Formula, Symmetry, System, Method, Remark, Result
CrFeBr6, -, two-dimensional crystal, DFT-PBEsol, not the ground state, highest spin moment of any atom 3.757 μ_B
CdZn3S4, P3m1, -, DFT-PBE, -, elastic tensor component C33 113.8 GPa; elastic tensor component C44 19.98 GPa
Y3Si6N11, P4bm, P = 3 GPa, DFT (LDA), -, calculated lowest direct band-gap energy E_dir 2.984 eV
ordered Ga0.5Al0.5Te, -, "two-dimensional crystal, isotropic in-plane strain of -0.8%", PBE0@PBE, doubtful, conduction band minimum below the vacuum level 3.0 eV
Ba3Sc2O6, I4/mmm, -, HSEsol, -, calculated electronic band gap 3.4 eV
Tl2InSbS4, P-42m, -, PW91, doubtful: it includes the strain energy of another functional's geometry, energy difference ΔE with respect to the I-42m ordered configuration 0.392 meV per atom
BaMnSe2O7, Ama2, -, PBE+U, -, highest spin moment of any atom 4.100 μ_B
Sn2GePb5, P3m1, "+1.5% uniaxial strain along [0001], other dimensions held", DFT-PBEsol, -, average nearest-neighbor distance ⟨dNN⟩ 2.861 angstrom; shortest Ge nearest-neighbour distance 2.763 angstrom; maximum first-shell Ge–neighbour separation r_max 2.832 angstrom